Computed values

According to r2SCAN+rVV10, Ba₈PtGa₂ (space group C2/m, #12) has a states at Fermi level with spin-orbit coupling of 0.67 per eV per atom.
According to DFT (r2SCAN), Ir-193 Mossbauer data on Ca₄IrGa₃ (space group Pmm2, #25) has an isomer shift against Ir metal (Ir) of 1.51 mm/s.
At the DFT (r2SCAN) level, Zr₈C₂O (space group C2/m, #12) shows a mean Bader charge (Zr) of 0.75 e, a mean Bader charge (C) of -2.26 e and a mean Bader charge (O) of -1.51 e.
According to r2SCAN+rVV10, CsLa2Ag3S5 (space group Cmcm) has an electron density of states mass of 0.33 m_e, an effective density of conduction states at 300 K of 4.8e+18 per cm³, a distance to the next conduction band of 0.51 eV, a hole mass of 1.5 m_e, a hole density of states mass of 2.3 m_e and an effective density of valence states at 300 K of 8.8e+19 per cm³.
According to DFT (r2SCAN), Cs₃NaHg₂H₈ (space group P-3m1, #164) has a distance to the next valence band of 0.01 eV.
At the DFT (r2SCAN) level, BaAu4Al8Si (space group I4/mmm) shows a wavelength (dip in reflectance) of 580 nm and a reflectance (dip in reflectance) of 37 %.
According to DFT (r2SCAN), Mg₆Ga₅N (space group R-3c, #167) has a colour CIELAB (L*) of 81, a colour CIELAB (a*) of -1, a colour CIELAB (b*) of -2 and a colour CIELAB (C*) of 2.
At the DFT (r2SCAN) level, BaMg2Pt2 (space group I4/mmm) shows an electrons per atom (filled shells, Ba 5p) of 6.0, a band centre from the Fermi level (filled shells, Ba 5p) of -13.51 eV, an electrons per atom (filled shells, Pt 5d) of 9.5 and a band centre from the Fermi level (filled shells, Pt 5d) of -3.02 eV.
According to DFT (r2SCAN), Pd8SiTe2 (space group C2/m) has a colour CIELAB (L*) of 78, a colour CIELAB (a*) of -1, a colour CIELAB (b*) of 7 and a colour CIELAB (C*) of 7.
According to r2SCAN+rVV10, C₂₂H₃₀N₄O₂ (space group P-1, #2) has an electron mass (at 3° from b) of 0.50 m_e and an electron mass (at 5° from a) of 12 m_e.
At the r2SCAN+rVV10 level, CsHI₄ (space group P-1, #2) shows a nearest neighbours (H–I) of 1.67 Å, a nearest neighbours (I–I) of 2.95 Å and a nearest neighbours (Cs–I) of 3.80 Å.
According to r2SCAN+rVV10, Zn₂Sn₂Sb₃As (space group C2, #5) has a calculated band gap of 0.14 eV.
According to r2SCAN+rVV10, Tl₈S₃I₂ (space group C2/m, #12) has a volume of 35.0 Å³ per atom.
At the DFT (r2SCAN) level, YbPd₅Ga₂ (space group I4/mmm, #139) shows a states at Fermi level with spin-orbit coupling of 0.92 per eV per atom.
According to DFT (r2SCAN), MgZrTi₃S₈ (space group R-3m, #166) has a shear modulus of 35.4 GPa, a Young's modulus of 86.6 GPa, a Poisson ratio of 0.22, a density of 3.25 g/cm³, a hydrostatic bulk modulus of 49.5 GPa and a universal anisotropy index of 1.0.
At the DFT (r2SCAN) level, Ba₃Cu₂In₉ (space group Immm, #71) shows a mean Bader charge (Ba) of 1.18 e, a mean Bader charge (Cu) of -0.33 e and a mean Bader charge (In) of -0.32 e.